Computed values

| compound | symmetry | method | result |
|---|---|---|---|
| CaMnSe2 | R-3m | r²SCAN + SOC | Mn orbital moment for magnetization along [0.50 1 0.15] 0.012 μ_B; Mn orbital moment for magnetization along [0.50 1 −0.22] 0.012 μ_B |
| MnSe | P4/nmm | r²SCAN + SOC | orbital magnetic moment of manganese with spins along c 0.021 μ_B; Mn orbital magnetic moment (spin quantization axis along a) 0.014 μ_B |
| As2Ni4Ti | P42/mnm | r²SCAN + SOC | orbital magnetic moment of titanium with spins along c 0.009 μ_B |
| Fe2Pt8In | C2/m | r²SCAN + SOC | Fe orbital moment for magnetization along the b axis 0.060 μ_B; In orbital moment for magnetization along the b axis -0.004 μ_B; Fe orbital moment for magnetization along [0.38 0 1] 0.069 μ_B; In orbital moment for magnetization along [0.38 0 1] 0.000 μ_B |
| CuIrNi2 | P4/mmm | r²SCAN + SOC | orbital magnetic moment of nickel with spins along c 0.035 μ_B; orbital magnetic moment of iridium with spins along c 0.082 μ_B; Ni orbital magnetic moment (spin quantization axis along a) 0.020 μ_B; Ir orbital magnetic moment (spin quantization axis along a) 0.054 μ_B |
| GaNi2Rh | P4/mmm | r²SCAN + SOC | Rh orbital magnetic moment (spin quantization axis along a) 0.007 μ_B |
| Gd2O7Zr2 | C2/m | r²SCAN + SOC | Gd orbital moment for magnetization along [0.10 0 1] 0.015 μ_B; Gd orbital moment for magnetization along the b axis 0.015 μ_B |
| V4Mn3Ir | Pmmm | r²SCAN + SOC | Ir orbital moment for magnetization along the b axis 0.090 μ_B; Ir orbital magnetic moment (spin quantization axis along a) 0.076 μ_B |
| FeV10 | C2/m | r²SCAN + SOC | Fe orbital moment for magnetization along [1 0 0.23] 0.031 μ_B; Fe orbital moment for magnetization along the b axis 0.030 μ_B |
| B2CoMn2 | Cmmm | r²SCAN + SOC | Mn orbital magnetic moment (spin quantization axis along a) 0.011 μ_B; B orbital magnetic moment (spin quantization axis along a) -0.002 μ_B; orbital magnetic moment of manganese with spins along c 0.016 μ_B; orbital magnetic moment of boron with spins along c -0.002 μ_B |
| MnRhSe4 | P2/m | r²SCAN + SOC | Mn orbital moment for magnetization along [1 0 0.07] 0.025 μ_B; Mn orbital moment for magnetization along the b axis 0.024 μ_B |
| Co4Ga5Ni | P4/mmm | r²SCAN + SOC | Ni orbital moment for magnetization along the b axis 0.006 μ_B |
| Al3MnTa2 | P63/mmc | r²SCAN + SOC | orbital magnetic moment of tantalum with spins along c 0.000 μ_B; orbital magnetic moment of manganese with spins along c 0.044 μ_B; Ta orbital magnetic moment (spin quantization axis along a) 0.009 μ_B; Mn orbital magnetic moment (spin quantization axis along a) 0.072 μ_B |
| Cr3Hf2Ir | P63/mmc | r²SCAN + SOC | orbital magnetic moment of hafnium with spins along c -0.026 μ_B; m_orb(Ir) for M ∥ [210] -0.015 μ_B |
| BaCrWO6 | C2 | r²SCAN + SOC | Cr orbital moment for magnetization along [1 0 0.07] -0.030 μ_B; W orbital moment for magnetization along [1 0 0.07] -0.004 μ_B; Cr orbital moment for magnetization along [−0.04 0 1] -0.017 μ_B; W orbital moment for magnetization along [−0.04 0 1] -0.007 μ_B |
| AlCrPd6 | Cmmm | r²SCAN + SOC | Cr orbital moment for magnetization along the b axis 0.012 μ_B; Cr orbital magnetic moment (spin quantization axis along a) 0.016 μ_B |